Calculated properties

With MACE-MPA-0 (machine-learned potential), we obtain for Rb4HIBr2 (P2/m) a bulk elastic modulus of 13 GPa.
With PBEsol, we obtain for NaLiBe2Sb2 (P-3m1) a bulk elastic modulus of 39 GPa.